Computed values

We ran SCAN+rVV10 on a neutral S vacancy (3-fold site) in GaSeS in P1 (36-atom cell, from the pure elements) (remark: doubtful: it includes the strain energy of another functional's geometry) and found that its formation energy is 2.7 eV.
We ran DFT-PBEsol on a neutral Zn antisite on the Rh site (Zn_Rh) (4-fold site) in ZnRh3La2Ge4 in No. 115 (30-atom cell, from the pure elements) and found that its formation energy is 0.3 eV.
We ran DFT-HSE06 on a neutral vanadium monovacancy (v_V) (next to 8 V) in RuV2 in No. 164 (36-atom cell, V-rich) (remark: doubtful: it includes the strain energy of another functional's geometry) and found that its formation energy is 2.9 eV.
We ran DFT-r2SCAN on a neutral Rh monovacancy (V_Rh) in Au2RhSc in No. 123 (32-atom cell, from the pure elements) and found that its formation energy is 1.8 eV.
When a neutral Ga monovacancy (V_Ga) in Ga3Pb3Ge2SbO14 in No. 150 (46-atom cell, from the pure elements) is calculated with DFT-r2SCAN, the formation energy is 8.8 eV.
When a neutral native Al interstitial (Al_i) in Al3InN4 in No. 38 (32-atom cell, from the pure elements) is calculated with r2SCAN+rVV10 (remark: doubtful: it includes the strain energy of another functional's geometry), the formation energy is 6.1 eV.
We ran DFT-r2SCAN on a neutral Te monovacancy (V_Te) (site 2 of 5) in Cd4Mg2SeTe5 in No. 25 (24-atom cell, from the pure elements) and found that its formation energy is 3.2 eV.
We ran PET-OMat-S (machine-learned potential) on a neutral Pt antisite on the Sc site (Pt_Sc) in Pt9VSc2 in No. 123 (24-atom cell, from the pure elements) and found that its formation energy is 4.1 eV.
When a neutral W vacancy in TaWSe4 in Pmma (24-atom cell, from the pure elements) is calculated with optB88-vdW (remark: doubtful: it includes the strain energy of another functional's geometry), the formation energy is 3.0 eV.
We ran rev-vdW-DF2 on a neutral W antisite on the Se site (W_Se) (site 3 of 4) in MoWNb2Se8 in No. 187 (36-atom cell, from the pure elements) (remark: doubtful: it includes the strain energy of another functional's geometry) and found that its formation energy is 4.5 eV.
When a neutral Se antisite on the Te site (Se_Te) in WTaSe3Te in No. 44 (24-atom cell, from the pure elements) is calculated with SG4 (remark: doubtful: it includes the strain energy of another functional's geometry), the formation energy is -0.6 eV.
When a neutral Si vacancy (site 5 of 5) in Si5C in P2/m (48-atom cell, Si-rich) is calculated with DFT-PBEsol, the formation energy is 0.9 eV.